First-principles data

| Formula | Symmetry | System | Theory | Result |
|---|---|---|---|---|
| rhombohedral Ni3C | - | - | isotropic Eliashberg theory in r2SCAN | T_c (isotropic Migdal–Eliashberg) 0.1 K |
| tetragonal Al2H | P42/mnm | - | DFT-r2SCAN | average interband ε_2 from 800 to 2500 nm 63.5; average 700–1350 nm optical absorption per particle volume for a small spherical nanoparticle in water 0.9 μm² per μm³; average 400–700 nm optical absorption per particle volume for a small spherical nanoparticle in water 4.2 μm² per μm³ |
| monoclinic GaCd2Ag2AsTe6(110) surface | Cm | - | DFT-r2SCAN | surface energy γ 0.24 J m-2 |
| rhombohedral Ta2KRb3Cs2O8 | R3 | - | PBE0 | high-frequency dielectric constant 2.46; min. optical phonon freq. (Γ point) 16 cm⁻¹; ω_max(Γ) with LO–TO splitting 853 cm⁻¹ |
| TlAlW2O8 | P-3m1 | - | r2SCAN+rVV10 | calculated bandgap energy 5.02 eV |
| cubic SF7B | P23 | no spin | r2SCAN+rVV10 | density ρ 2.23 g/cc; E_coh 4.06 eV/atom |
| triclinic Be3SiO5 | P-1 | - | DFT-r2SCAN | atomic volume 9.1 Å³ per atom |
| rhombohedral Bi6TeO12 | R-3 | temperature: 300 | Boltzmann equation in PET-MAD, on a structure that the potential relaxed and DFT didn't | Tr(κ_L)/3 at 300 K (BTE, ML interatomic potential) 2.08 W m⁻¹ K⁻¹; lattice thermal conductivity along the most conductive direction at 300 K from the Boltzmann transport equation with a machine-learned potential 3.14 W m⁻¹ K⁻¹; average lattice thermal conductivity without isotope scattering at 300 K from the Boltzmann transport equation with a machine-learned interatomic potential 2.08 W m⁻¹ K⁻¹; phonon ⟨Γ/ω⟩ at 300 K (MLIP, BTE) 3.70 %; off-diagonal share of the lattice thermal conductivity at 300 K in an MLIP-based BTE calculation 18.00 %; 4-phonon scattering normalised by total scattering for heat-transporting modes at 300 K (phonon Boltzmann equation, MLFF) 8.0 % |